First-principles data

r2SCAN+rVV10 predicts that a single Ag adatom on bare TiN(100) (remark: the program warned about an electronic state) has a shortest distance to an Ti atom at the transition state of the lowest-barrier hop of 2.67 angstrom, an adatom z coordinate at the saddle point of the easiest hop, with the clean surface's topmost atom at z = 0 of 2.60 angstrom, a Bader charge in the transition state (TS) of the easiest hop of -0.41 e and a size of the adatom's Hirshfeld spin moment at the activated state of the easiest hop of 0.00 Bohr magnetons.
BEEF-vdW on rev-vdW-DF2 geometries predicts that an ordered monolayer of the carboxylic acid C19H38O2 (R-COOH → RCOO* + ½ H2, R = octadecyl) on clean W(110) single-crystal surface (4.04 molecules per nm², 2 per cell) (remark: not checked against measurements) has an energy change per molecule on reaction of the gas with the uncoated surface (negative if energy is released) of -2.80 eV and a WF of the uncoated surface of 5.05 eV.
r2SCAN+rVV10 predicts that a 5-atom Ir cluster on bare β-Si$_{3}$N$_{4}$(0001) (unreacted with the surface) (remark: this method missed its lab check; the surface is metastable, as it has a lower form; the flat form isn't level) has an energy of the heaped or upright form less the flat-lying form of 0.11 eV.
DD-RSH-CAM gives Ni on W's site in 2H-WSe2 in P63/mmc (remark: a charge may not be stable; this method missed its lab check) a highest thermodynamically stable charge state of 1 e.